First-principles data

| Compound | Symmetry | Case | Method | Remark | Result | lab value |
|---|---|---|---|---|---|---|
| Cu<sub>6</sub>MnO<sub>8</sub> | Fm-3m | - | PBEsol | - | magnetic moment per atom 0.14 μ_B/atom | - |
| NbCo<sub>3</sub>Te<sub>4</sub> | P-43m | - | LDA | - | density of states within about 0.2 eV of the Fermi energy 0.740 states/eV per atom | - |
| CoNiGa<sub>2</sub> | Pm | - | PBEsol | - | density of states within about 0.2 eV of the Fermi energy 0.502 states/eV per atom; average Fermi velocity 4.117 10⁵ m/s | - |
| Pt<sub>5</sub>PdS<sub>12</sub> | C2/m | +0.8% uniaxial strain along [100] | HSE06+D3(BJ) | - | m<sub>e</sub>* 0.35 m_0 | - |
| As<sub>8</sub>SeS<sub>5</sub>Te<sub>6</sub> | Pm | - | vdW-DF-cx | - | m<sub>e</sub>* 0.19 m_0 | - |
| SbSBr | P3m1 | - | LDA | - | theoretical direct gap E<sub>g</sub>,dir 1.235 eV | SbSBr (Pnma): optical gap = 2.2 eV (approximate, light absorption) |
| Sr<sub>3</sub>Bi<sub>2</sub>Te<sub>6</sub> | R-3m | - | HSEsol | - | theoretical direct gap E<sub>g</sub>,dir 0.966 eV | - |
| ZrTa<sub>5</sub>B<sub>6</sub> | C2/m | -2% biaxial strain in the (001) plane | r2SCAN | - | density of states within about 0.4 eV of the Fermi energy 0.185 states/eV per atom; E<sub>strain</sub> 16.52 meV per atom; ⟨σ<sub>∥</sub>⟩ (tension positive) -10.79 GPa | - |
| KIBr<sub>2</sub> | P6<sub>3</sub>/mmc | - | r2SCAN | - | average volume per atom 48.6 Å3/atom | - |
| KAlSe<sub>2</sub> | I-42d | at 4 GPa | MN15 | - | theoretical VBM–CBM gap 5.10 eV | - |
| Nb<sub>2</sub>V<sub>2</sub>Si<sub>4</sub>As<sub>3</sub>P | I4mm | - | PBEsol | - | elastic constant C<sub>33</sub> 353.9 GPa; elastic constant C<sub>44</sub> 84.58 GPa; Poisson's ratio (Voigt–Reuss–Hill average) 0.232; longitudinal wave speed c<sub>L</sub> in a polycrystal 7.129 km/s; isotropic aggregate V<sub>S</sub> 4.214 km/s; Debye temperature Θ<sub>D</sub> from the average sound velocity 567.6 K | - |
| Hf<sub>3</sub>B<sub>2</sub>N | P-3m1 | -2.4% uniaxial strain along [0001] | r2SCAN | - | average volume per atom 13.0 Å3/atom | - |
| WTa3Te8 | P-6m2 | at 8 GPa | MS0 | - | density of states within about 0.4 eV of the Fermi energy 0.588 states/eV per atom | - |
| Zr<sub>2</sub>Ti<sub>2</sub>CN<sub>3</sub> | R3m | +2.4% uniaxial strain along [0001] | revTPSS | - | density of states within about 0.2 eV of the Fermi energy 0.346 states/eV per atom | - |
| W4BC | P2/c | +0.75% biaxial strain in the (100) plane | r2SCAN | - | average volume per atom 12.9 Å3/atom | - |
| Ba2TaPbO6 | P4/mmm | - | PBEsol | - | average volume per atom 15.2 Å3/atom | - |
| ZnAl4As4S | R3m | - | PET-OMAD-S (machine-learned potential) | - | formation energy -0.50 eV/atom | - |
| VIrRhCo | Pmmm | - | PBEsol | - | incompressibility 304 GPa | - |
| Hf<sub>2</sub>TiNi<sub>4</sub>Ge<sub>4</sub> | Immm | -0.8% uniaxial strain along [010] | MACE-MPA-0 (machine-learned potential) | - | average volume per atom 14.6 Å3/atom | - |
| Ta<sub>2</sub>TiSiC<sub>4</sub> | P3m1 | +1% biaxial strain in the (10-10) plane | MACE-MPA-0 (machine-learned potential) | - | average volume per atom 13.0 Å3/atom | - |
| Ir<sub>2</sub>Rh<sub>4</sub>Al<sub>3</sub>Cd<sub>3</sub> | Pmmm | - | PET-OMat-S (machine-learned potential) | - | incompressibility 163 GPa | - |
| BaAu3Cu2 | P6/mmm | - | HSEsol | doubtful: it relaxed to a cell whose proportions differ from the given one's by over 8% | average volume per atom 19.3 Å3/atom | - |
| MnFe8Pt3Pd4 | P4mm | - | HSE06 | - | average volume per atom 14.2 Å3/atom | - |
| Pb3Mg2S5 | I4/mmm | on the lattice of Pb3Cd2S5 | HISS+SOC | - | theoretical VBM–CBM gap 0.85 eV | - |